DFT results

Crystal	Symmetry	Case	Method	Remark	Highest zone-center phonon frequency [cm-1]
Cd₃MgS₃Se	P3m1, trigonal	at 4 GPa	HSE03	without LO-TO splitting	343
SrCuTeF	P4/nmm	-1.2% uniaxial strain along [100]	PBEsol	without LO-TO splitting	275